DFT results

r²SCAN gives an O atom (neighbours Zn at 1.88 Å (which has 3 O), Zn at 1.88 Å (3 O), Zn at 1.99 Å (3 O), In at 2.28 Å (5 O); 2.93 Å from the defect) at an O vacancy holding one H (charge +1; as H on metal; the missing O was bonded to 1 Ga and 2 Zn; nearest metals Ga at 1.9 Å, Zn at 1.9 Å, Zn at 2.5 Å, Ga at 3.3 Å and Zn at 3.4 Å) in a-In–Ga–Zn–O with cation ratio In:Ga:Zn = 1:1:2 (remark: not checked against measurements; a learned potential made the glass; without the cell's charged background, about 0.2 eV higher per unit of positive charge; with the core hole its sign may differ) an initial-state O 1s binding energy relative to the average for oxygen in the defect-free film of 0.77 eV and a ΔEB(O 1s, initial state) with respect to the same site in the defect-free cell of 0.85 eV. r²SCAN gives an O atom (bonded to 1 In and 3 Ga; 3.93 Å from the defect) at an O vacancy with one H 3.6 Å away (charge -1; as H on metal; the missing O was bonded to 1 In and 2 Ga; the metals nearest to the vacant site are In at 1.5 Å, Ga at 1.7 Å, In at 2.5 Å, Ga at 3.0 Å and Ga at 3.3 Å) in a-In-Ga-O (cation ratio In:Ga = 1:2) (remark: not checked against measurements; a learned potential made the glass; metals trap two of the electrons, and in HSE06 such forms are almost never as stable as charge +1; without the cell's charged background, about 0.2 eV higher per unit of positive charge; with the core hole its sign may differ) an initial-state O 1s binding energy relative to the average for oxygen in the defect-free film of 0.65 eV and a ΔEB(O 1s, initial state) with respect to the same site in the defect-free cell of 0.35 eV. r²SCAN gives an O atom (bonded to 4 In; 2.99 Å from the defect) at an O vacancy holding one H (charge +1; as H on metal; the missing O was bonded to 4 In and 1 Zn; nearest metals Zn at 2.1 Å, In at 2.3 Å, In at 2.3 Å, In at 2.5 Å and In at 2.7 Å) in a-In-Zn-O (cation ratio In:Zn = 2:1) (remark: not checked against measurements; a learned potential made the glass; without the cell's charged background, about 0.2 eV higher per unit of positive charge; with the core hole its sign may differ) an initial-state O 1s binding energy relative to the average for oxygen in the defect-free film of 0.37 eV and a ΔEB(O 1s, initial state) with respect to the same site in the defect-free cell of 0.03 eV. r²SCAN predicts that an O atom (bonded to 2 In and 2 Zn; 2.90 Å from the defect) at an O vacancy (charge +2; the missing O was bonded to 1 In and 2 Zn; nearest metals In at 2.2 Å, Zn at 2.3 Å, Zn at 2.5 Å, In at 3.2 Å and In at 3.7 Å) in amorphous In-Zn oxide (In:Zn = 5:1) (remark: not checked against measurements; a learned potential made the glass; without the cell's charged background, about 0.2 eV higher per unit of positive charge; with the core hole its sign may differ) has an initial-state O 1s binding energy relative to the average for oxygen in the defect-free film of -0.06 eV and a ΔEB(O 1s, initial state) with respect to the same site in the defect-free cell of 0.20 eV. r²SCAN gives an O atom (neighbours Ga at 1.82 Å (which has 4 O), Ga at 1.87 Å (4 O), Ga at 2.06 Å (5 O)) in a-Ga-Zn-O (cation ratio Ga:Zn = 5:1) (quenched sample no. 3, free of defects) (remark: not checked against measurements; a learned potential made the glass) an initial-state O 1s binding energy relative to the average for oxygen in the defect-free film of 0.33 eV. r²SCAN predicts that an O atom (bonded to 2 In and 2 Ga; 2.39 Å from the defect) at an O vacancy with one H 3.5 Å away (charge -1; as H on metal; the missing O was bonded to 1 In and 2 Ga; the metals nearest to the vacant site are In at 1.5 Å, Ga at 1.7 Å, In at 2.6 Å, Ga at 2.9 Å and Ga at 3.2 Å) in a-In–Ga–Zn–O with cation ratio In:Ga:Zn = 1:2:1 (remark: not checked against measurements; a learned potential made the glass; metals trap two of the electrons, and in HSE06 such forms are almost never as stable as charge +1; without the cell's charged background, about 0.2 eV higher per unit of positive charge; with the core hole its sign may differ) has an initial-state O 1s binding energy relative to the average for oxygen in the defect-free film of 0.27 eV and a ΔEB(O 1s, initial state) with respect to the same site in the defect-free cell of -0.08 eV. r²SCAN predicts that an O atom (bonded to 3 In; 3.45 Å from the defect) at an O vacancy holding two H (charge 0; as two H on metals; the missing O was bonded to 4 In; nearest metals In at 2.1 Å, In at 2.2 Å, In at 2.4 Å, In at 2.6 Å and In at 3.8 Å) in a-In–Ga–Zn–O with cation ratio In:Ga:Zn = 3:1:1 (remark: not checked against measurements; a learned potential made the glass; the structure isn't a minimum in HSE06; with the core hole its sign may differ) has an initial-state O 1s binding energy relative to the average for oxygen in the defect-free film of -0.20 eV and a ΔEB(O 1s, initial state) with respect to the same site in the defect-free cell of -0.14 eV. r²SCAN predicts that an O atom (bonded to 2 In and 2 Ga; 2.91 Å from the defect) at an O vacancy holding two H (charge +2; as one H on metal and a hydroxyl; the missing O was bonded to 4 In; nearest metals In at 2.1 Å, In at 2.2 Å, In at 2.5 Å, In at 2.6 Å and Ga at 3.6 Å) in a-In-Ga-O (cation ratio In:Ga = 2:1) (remark: not checked against measurements; a learned potential made the glass; without the cell's charged background, about 0.2 eV higher per unit of positive charge; with the core hole its sign may differ) has an initial-state O 1s binding energy relative to the average for oxygen in the defect-free film of 0.46 eV and a ΔEB(O 1s, initial state) with respect to the same site in the defect-free cell of 0.06 eV. r²SCAN gives an O atom (bonded to 2 Ga and 1 Zn; 3.80 Å from the defect) at interstitial H (charge -1; as a hydroxyl; nearest metals Zn at 2.4 Å, Ga at 2.5 Å, In at 2.6 Å, Zn at 2.7 Å and Zn at 2.7 Å) in amorphous In-Ga-Zn oxide (In:Ga:Zn = 1:4:1) (remark: not checked against measurements; a learned potential made the glass; it may ionize in a larger cell; metals trap two of the electrons, and in HSE06 such forms are almost never as stable as charge +1; without the cell's charged background, about 0.2 eV higher per unit of positive charge; with the core hole its sign may differ) an initial-state O 1s binding energy relative to the average for oxygen in the defect-free film of -0.19 eV and a ΔEB(O 1s, initial state) with respect to the same site in the defect-free cell of -0.07 eV. r²SCAN predicts that an O atom (bonded to 2 In and 1 Ga; to 2 In and 2 Ga without the defect; 2.87 Å from the defect) at an O vacancy holding one H (charge -1; as H on metal; the missing O was bonded to 4 In; nearest metals In at 2.0 Å, In at 2.1 Å, In at 2.3 Å, In at 2.4 Å and In at 3.8 Å) in a-In-Ga-O (cation ratio In:Ga = 1:1) (remark: not checked against measurements; a learned potential made the glass; it may ionize in a larger cell; metals trap two of the electrons, and in HSE06 such forms are almost never as stable as charge +1; without the cell's charged background, about 0.2 eV higher per unit of positive charge; with the core hole its sign may differ) has an initial-state O 1s binding energy relative to the average for oxygen in the defect-free film of -0.37 eV and a ΔEB(O 1s, initial state) with respect to the same site in the defect-free cell of -0.30 eV. r²SCAN gives an O atom (bonded to 1 In and 3 Zn; 3.20 Å from the defect) at interstitial H (charge +1; as a hydroxyl; nearest metals In at 2.5 Å, Zn at 2.5 Å, Zn at 2.6 Å, Zn at 2.8 Å and Zn at 2.8 Å) in amorphous In-Zn oxide (In:Zn = 1:5) (remark: not checked against measurements; a learned potential made the glass; includes a lasting rearrangement of the glass; without the cell's charged background, about 0.2 eV higher per unit of positive charge; with the core hole its sign may differ) an initial-state O 1s binding energy relative to the average for oxygen in the defect-free film of 0.26 eV and a ΔEB(O 1s, initial state) with respect to the same site in the defect-free cell of 0.68 eV. r²SCAN predicts that an O atom (bonded to 2 In and 1 Zn; 3.56 Å from the defect) at interstitial H (charge +1; as a hydroxyl; nearest metals Ga at 2.4 Å, In at 2.6 Å, Zn at 2.9 Å, In at 3.1 Å and In at 3.2 Å) in a-In–Ga–Zn–O with cation ratio In:Ga:Zn = 5:1:6 (remark: not checked against measurements; a learned potential made the glass; without the cell's charged background, about 0.2 eV higher per unit of positive charge; with the core hole its sign may differ) has an initial-state O 1s binding energy relative to the average for oxygen in the defect-free film of -0.19 eV and a ΔEB(O 1s, initial state) with respect to the same site in the defect-free cell of 0.06 eV. r²SCAN gives an O atom (bonded to 4 In; 3.78 Å from the defect) at interstitial H (charge -1; as a hydroxyl; nearest metals In at 2.5 Å, In at 2.6 Å, In at 2.7 Å, In at 2.8 Å and In at 2.9 Å) in In2O3 in the amorphous phase (remark: not checked against measurements; a learned potential made the glass; it may ionize in a larger cell; metals trap two of the electrons, and in HSE06 such forms are almost never as stable as charge +1; includes a lasting rearrangement of the glass; without the cell's charged background, about 0.2 eV higher per unit of positive charge; with the core hole its sign may differ) an initial-state O 1s binding energy relative to the average for oxygen in the defect-free film of 0.17 eV and a ΔEB(O 1s, initial state) with respect to the same site in the defect-free cell of 0.26 eV. r²SCAN gives an O atom (bonded to 2 In and 1 Ga; 3.28 Å from the defect) at an O vacancy (charge 0; the missing O was bonded to 1 In and 2 Ga; nearest metals Ga at 1.3 Å, Ga at 1.8 Å, In at 2.4 Å, Ga at 3.3 Å and Ga at 3.6 Å) in amorphous In-Ga oxide (In:Ga = 1:5) (remark: not checked against measurements; a learned potential made the glass; with the core hole its sign may differ) an initial-state O 1s binding energy relative to the average for oxygen in the defect-free film of -0.55 eV and a ΔEB(O 1s, initial state) with respect to the same site in the defect-free cell of -0.25 eV. r²SCAN gives an O atom (bonded to 1 In, 2 Ga and 1 Zn; 3.64 Å from the defect) at interstitial H (charge +1; as a hydroxyl; nearest metals Ga at 2.5 Å, In at 2.7 Å, In at 2.9 Å, Zn at 3.1 Å and Ga at 3.1 Å) in a-In–Ga–Zn–O with cation ratio In:Ga:Zn = 2:3:1 (remark: not checked against measurements; a learned potential made the glass; without the cell's charged background, about 0.2 eV higher per unit of positive charge; with the core hole its sign may differ) an initial-state O 1s binding energy relative to the average for oxygen in the defect-free film of 0.35 eV and a ΔEB(O 1s, initial state) with respect to the same site in the defect-free cell of 0.34 eV. r²SCAN predicts that an O atom (bonded to 2 Ga and 1 Zn; 3.57 Å from the defect) at an O vacancy (charge 0; the missing O was bonded to 1 In, 2 Ga and 1 Zn; nearest metals Ga at 1.8 Å, In at 1.8 Å, Zn at 2.5 Å, Ga at 2.5 Å and Ga at 3.5 Å) in a-In–Ga–Zn–O with cation ratio In:Ga:Zn = 3:2:1 (remark: not checked against measurements; a learned potential made the glass; with the core hole its sign may differ) has an initial-state O 1s binding energy relative to the average for oxygen in the defect-free film of 0.58 eV and a ΔEB(O 1s, initial state) with respect to the same site in the defect-free cell of 0.11 eV.